| compound | symmetry | system | theory | remark | result | expt. |
|---|---|---|---|---|---|---|
| Ti4C2SbP | P-6m2 | neutral P vacancy, 32-atom cell | HSE06 hybrid DFT | - | electronic DOS in a window of about ±0.4 eV centered on the Fermi energy 0.400 states/eV per atom | - |
| BaSr₂Sc₂O₆ | I4/mmm | - | HSEsol | - | electron effective mass m* 1.02 mₑ | - |
| Au9Cu2Ag | Cmmm | - | r2SCAN meta-GGA | - | bulk modulus 148 GPa | - |
| Ca2Rh3Ni | R-3m | neutral H interstitial, 24-atom cell | r²SCAN+rVV10+SOC | - | electronic DOS in a window of about ±0.4 eV centered on the Fermi energy 0.787 states/eV per atom | - |
| Co₂Cu₅ | R3̄m | (112̄0) facet, 5.0 Å film | r2SCAN meta-GGA | - | theoretical E_g 0.0 eV | - |
| Zn₅S₂Te₃ | I4̄m2 | - | DFT (PBEsol) | - | harmonic average of the effective mass of holes over crystal directions 0.233 mₑ; VRH shear modulus G 26.82 GPa; aggregate Young's modulus Y (VRH) 69.95 GPa; single-crystal elastic constant C11 104.3 GPa; single-crystal elastic constant C12 29.32 GPa | - |
| KNaSn₂Cl₆ | R3 | point defect Va_{K}⁰, 40-atom cell, from the pure elements | PBEsol+D3(BJ) | doubtful: it includes the strain energy of another functional's geometry | ΔE_f 3.9 eV | - |
| cesium tetrachloroaluminate | Pnma | - | HISS | - | theoretical E_g 7.5 eV | - |
| Zr₅Ge₄ | P6₃/mcm | point defect Nb_{Zr} (8-fold site), 1 in 20 | DFT (PBEsol) | - | substitution energy E_sub 0.4 eV | - |
| Ba2Rh3PdSb4 | C222 | Ge substituting for Sb (site 2 of 3), 1 in 12 | SG4 | - | electronic DOS in a window of about ±0.4 eV centered on the Fermi energy 0.675 states/eV per atom | - |
| Cd₆ZnSe₃Te₄ | Cm | - | HSE06 hybrid DFT | - | formation energy -0.7 eV/atom | - |
| U2RuC2 | I4/mmm | N substituting for C, 1 in 10 | BEEF-vdW | - | electronic DOS in a window of about ±0.4 eV centered on the Fermi energy 1.351 states/eV per atom; near-E_F spin polarization 51.96 %; net μ_spin per cell 8.304 μ_B; largest on-site spin moment 0.984 μ_B | - |
| NbMo3Se6Te2 | P3m1 | neutral Mo-on-Se antisite (site 4 of 6), 36-atom cell | r2SCAN meta-GGA | doubtful: the cells may differ in a second way, such as a distortion that only some of them made, so their differences needn't come from the stated change | electronic DOS in a window of about ±0.4 eV centered on the Fermi energy 0.189 states/eV per atom | - |
| Ga₄AlSb₅ | I4̄m2 | (100) facet, 8.7 Å film | PET-OMAD-S (machine-learned potential) | - | surface energy per unit area 0.5 J m⁻² | - |
| Ba₂PtPdGa₆ | R3̄m | point defect Hg_{Ga}, 1 in 18 | vdW-DF2 | doubtful: it includes the strain energy of another functional's geometry | substitution energy E_sub 0.5 eV | - |
| Tl2HgGeTe4 | I-42m | (100) surface, 12.5 Å film | DFT-LDA | - | valence band maximum below the vacuum level 5.2 eV | - |
| Mg₄Rh₂SnGe | P6̄m2 | (112̄0) facet, 11.0 Å film | HSE06 hybrid DFT | - | electron work function 4.2 eV | - |
| MgMnF₄ | C2/c | - | HISS | doubtful | harmonic average of the effective mass of holes over crystal directions 4.093 mₑ | - |
| Nb₃Ru | Cmcm | (001) facet, 6.8 Å film | r2SCAN meta-GGA | - | electronic DOS in a window of about ±0.2 eV centered on the Fermi energy 0.943 states/eV per atom | - |
| Hf₆MoAl | C2/m | point defect Al_{Hf}⁰ (12-fold site), 32-atom cell | r²SCAN+D3(BJ) | - | electronic DOS in a window of about ±0.4 eV centered on the Fermi energy 0.827 states/eV per atom | - |
| HfNb₂VC₄ | I4/mmm | (100) facet, 11.1 Å film | rev-vdW-DF2 | doubtful: it includes the strain energy of another functional's geometry | surface energy per unit area 1.9 J m⁻² | - |
| NbFe4B2 | - | (100) film, about 8 Å thick (on the ordered crystal's own axes), with Ru for the outermost Fe | HSE06 hybrid DFT | - | theoretical E_g 0.0 eV | - |
| barium tellurate | P2₁/c | (001) facet, 6.8 Å film | LAK | doubtful: it includes the strain energy of another functional's geometry | surface energy per unit area 0.5 J m⁻² | - |
| Hf₁₀MoWCu₄ | Cmmm | - | r2SCAN meta-GGA | doubtful: it includes the strain energy of another functional's geometry | Hf₅MoCu₂–Hf₅WCu₂ mixing energy (I4/mmm endmembers as reference) 6.131 meV/atom | - |
| Cd₃Zn₅S₄Se₄ | P3m1 | point defect P_{Se} (site 1 of 4), 1 in 12 | r²SCAN+D3(BJ) | - | theoretical widest band gap in the vicinity of the Fermi level 1.106 eV; theoretical ε(lowest unoccupied) − ε(highest occupied) 0.000 eV | - |
| AgInS2 | Pmn21 | - | PBEsol+D3(BJ) | - | theoretical E_g 0.0 eV | AgInS2 (tetragonal chalcopyrite, I-42d): band gap 1.87 eV |
| CaPdIn | P31m | point defect Hᵢ⁰, 27-atom cell | DFT (PBEsol) | - | electronic DOS in a window of about ±0.4 eV centered on the Fermi energy 0.510 states/eV per atom | - |
| Cu₄Zn₂Si₂TeSe₇ | Cc | middle pair | PBEsol+D3(BJ) | doubtful: it includes the strain energy of another functional's geometry | E(pair) − E(isolated defects) -0.043 eV | - |
| La₂Pt₂Ga₃Ge₃ | C2 | - | WC | doubtful: it includes the strain energy of another functional's geometry | formation energy -0.8 eV/atom | - |
| Mn₂Fe₃Al₄ | P3̄m1 | (101̄0) facet, 3.5 Å film | HSE06 hybrid DFT | - | theoretical E_g 0.0 eV | - |
| TaNbIrAl₃ | P6₃mc | - | PBEsol+DMFT | - | largest lasting magnetic moment of any d shell in the paramagnetic regime 0.086 μ_B; largest instantaneous d-shell magnetic moment 1.740 μ_B; quasiparticle mass enhancement 1.038 | - |
| Eu2CN2Cl2 | C2/m | (100) surface, 4.7 Å film | r2SCAN meta-GGA | - | valence band maximum below the vacuum level 2.6 eV | - |